Computed values

We ran HSE on Cd$_9$Ce$_2$Y (Immm) and found that its net moment is 0.18 μB/atom.
We ran HSE12s on a Ca$_2$IrLa(001) slab (Pnma) (9.8 Å thick film) and found that its density of states within about 0.2 eV of the Fermi level is 0.607 states/eV per atom.
When a Li-on-Zn substitution (LiZn) (site 1 of 5) in Mg$_3$Se$_4$Te$_4$Zn$_5$ (Pm) (1 in every 10 substituted) is calculated with LDA, the theoretical widest gap near the Fermi level is 1.108 eV and the theoretical gap between filled and empty levels is 0.000 eV.
We ran HSE on MoO$_{12}$Sc$_4$W (Amm2) and found that its density is 4.926 g/cm³, its mean distance to the nearest neighbour is 1.929 Å, its lattice constant a is 5.484 Å, its lattice constant b is 5.484 Å, its lattice constant c is 14.61 Å and its mean distance from Mo to its 4 nearest neighbours is 1.756 Å.